Computed values

With PBEsol, we obtain for HfZrO4 in Pmmn (-2% biaxial strain in the (001) plane) a longest Zr–X distance (X = first-shell neighbor) of 2.053 Å and an ε_⊥ (normal to the (001) plane) of 0.961 %. Calculations on N4TiV2Zr in P2/m (+1.2% biaxial strain in the (001) plane) with r2SCAN (remark: doubtful) yield a longest Zr–X distance (X = first-shell neighbor) of 2.208 Å and an ε_⊥ (normal to the (001) plane) of -0.944 %. Calculations on Si4Ta2TiZr in Pmm2 (+0.75% uniaxial strain along [010]) with PBE yield a longest Zr–X distance (X = first-shell neighbor) of 3.120 Å and an average strain perpendicular to the loading direction of -0.261 %. With PBEsol, we obtain for CaZrMn2Co2 in Imm2 (-1% biaxial strain in the (001) plane) a longest Zr–X distance (X = first-shell neighbor) of 3.059 Å and an ε_⊥ (normal to the (001) plane) of 1.155 %. Calculations on MoSi4Zr in P2 (+1.6% biaxial strain in the (010) plane) with r2SCAN yield a longest Zr–X distance (X = first-shell neighbor) of 3.330 Å and an ε_⊥ (normal to the (010) plane) of -0.571 %. Calculations on Ag2BaTe4Zr in Cmm2 (+1% uniaxial strain along [100]) with PBE yield a longest Zr–X distance (X = first-shell neighbor) of 2.770 Å and an average strain perpendicular to the loading direction of -0.380 %. With PBEsol, we obtain for C7Hf5Zr2 in C2/m (-2% biaxial strain in the (100) plane) a longest Zr–X distance (X = first-shell neighbor) of 2.312 Å and an ε_⊥ (normal to the (100) plane) of 1.133 %. Calculations on BaNi8Sn2Zr in Cmmm with PBE yield a longest Zr–X distance (X = first-shell neighbor) of 3.284 Å.